Simulation summary

At the r2SCAN with HSE06 band edges level, the point defect $\mathrm{O_{F}}$ in caesium tetrafluoroborate (space group #62) (Wyckoff 4c, x = 0.12, y = 0.25, z = 0.56, in the chemical potential limit that most favors the defect) shows a formation energy with Fermi level at valence band top (charge +2) of -0.69 eV. At the r2SCAN with HSE06 band edges level, the point defect $\mathrm{Mo_{V}}$ in calcium metavanadate (space group #12) (Δμ at the growth limit of lowest defect ΔH$_{f}$) (remark: further charges may be stable) shows a formation energy with Fermi level in mid gap of 0.00 eV. According to r2SCAN + SOC, TaNiP$_{2}$ (space group #62) (remark: The undoped crystal's own electrons and holes change the coefficient by 10 μV/K or more up to 10²¹ per cm³ at 300 K, up to 10²¹ at 600 K and up to 10²¹ at 900 K, and the second set's often at heavier doping and lower temperature too. Those values hang on the overlap, and on giving electrons and holes the same relaxation time. r2SCAN can close a real gap) has a undoped Seebeck coefficient with scattering by density of states (300 K) of -3 μV/K, a undoped Seebeck coefficient with scattering by density of states (600 K) of 3 μV/K and a undoped Seebeck coefficient with scattering by density of states (900 K) of 8 μV/K. According to DFT-r2SCAN, Y$_{5}$Fe$_{2}$B$_{6}$ (space group #166) has a Curie Weiss temperature of 194 K. According to r2SCAN with HSE06 band edges, the point defect $\mathrm{W_{Ta}}$ in terbium tantalate (space group #15) (Δμ at the growth limit of lowest defect ΔH$_{f}$) (remark: further charges may be stable) has a formation energy with Fermi level in mid gap of -0.73 eV. At the DFT-r2SCAN level, Zn4P6ON12 (space group I-43m) (at 600 K) shows a frequency below which heat is carried (50%) of 70 cm-1 and a frequency below which heat is carried (90%) of 199 cm-1. At the DFT-r2SCAN level, Nb$_{2}$Au (space group #69) shows a field gradient's asymmetry (Nb) of 0.28, a field gradient Vzz (Au) of -18.7 ×10²¹ V/m² and a field gradient's asymmetry (Au) of 0.67. According to r2SCAN + SOC, ScCrRh$_{4}$Al$_{2}$ (space group #123) has a magnetic anisotropy constant of 0.0075 MJ/m³ and a magnetic anisotropy energy of 0.0053 meV per magnetic atom.